Simulation summary

elementary step *AlH → *Al + *H on Ru(0001)
functional: RPBE//rev-vdW-DF2
activation barrier relative to the adsorbed reactant: 0.04 eV

reaction Al(CH3CH(CH3)O)(CH3)2* → Al(CH3CH(CH3)O)(CH3)* + CH3* on Al-terminated γ-TiAl(110)
functional: RPBE//rev-vdW-DF2
remark: the top lies below the separated reactants or products
activation barrier relative to the adsorbed reactant: -0.01 eV
transition-state level on the energy profile, with the gas-phase reactant as zero: -0.75 eV

reaction Rh(C2H4)2(Cp)* → Rh(C2H4)(Cp)* + C2H4* on Rh(111) precovered with 5.7 NH per nm², surface cell area 1.57 nm²
functional: r²SCAN+rVV10//rev-vdW-DF2
remark: the same calculation in rev-vdW-DF2 missed its lab check on clean surfaces' barriers; the slab's lower magnetic state isn't used
activation barrier relative to the adsorbed reactant: 1.68 eV
transition-state level on the energy profile, with the gas-phase reactant as zero: 0.62 eV

C2H4* dissociation to CH2CH* + H* over the Ru/Si-terminated CsCl-type RuSi(110) slab
functional: rev-vdW-DF2
remark: this method missed its lab check
activation barrier relative to the adsorbed reactant: 0.90 eV
transition-state level on the energy profile, with the gas-phase reactant as zero: -0.08 eV